We ran PBE+D3 on Al4B3P7 (space group No. 8) (+0.5% biaxial strain in the (001) plane) (remark: doubtful) and found that its mean electron effective mass is 0.33 electron masses. We ran SevenNet-0 (machine-learned potential) on ordered KI0.5Br0.5 (space group No. 123) and found that its formation energy is -1.68 eV per atom. We ran r²SCAN on NbMo2CrN4 (space group No. 187) and found that its density of states within about 0.2 eV of the Fermi level is 0.465 states/eV per atom. We ran PBE on TaRuO4 (space group No. 14) and found that its lattice constant a is 4.990 Å, its lattice constant b is 4.995 Å, its lattice constant c is 5.018 Å, its density is 9.190 g/cm³, its mean distance to the nearest neighbour is 2.025 Å and its β of the conventional cell is 90.99 °. When Sr2N (space group No. 166) (+0.8% uniaxial strain along [0001]) is calculated with PBEsol, the volume is 28.8 Å³ per atom. We ran PBEsol on InFe3O6 (space group No. 146) (-2% biaxial strain in the (0001) plane) and found that its net magnetic moment is 0.50 μB per atom. We ran GW (G0W0 from PBEsol) on ordered Mg0.5Cd0.25Zn0.25O (space group No. 156) (at 6 GPa) and found that its computed band gap is 2.24 eV. When Sr2HfFeO6 (space group No. 225) (+1.6% biaxial strain in the (001) plane, other dimensions held) is calculated with PBEsol (remark: doubtful), the energy relative to the unstrained cell is 7.933 meV/atom and the mean in-plane stress, positive in tension is 6.683 GPa.